Simulation summary

| compound | space group | system | functional | result | experiment |
|---|---|---|---|---|---|
| PbF2 (plumbous fluoride) | No. 225 | (111)-oriented surface, 10.4-Å-thick slab | HSE06 hybrid DFT | valence band maximum below the vacuum level 7.73 eV | - |
| zinc-blende GaN | F-43m | - | DFT-LDA | theoretical bandgap energy 2.01 eV | band gap 3.3 eV (cubic) |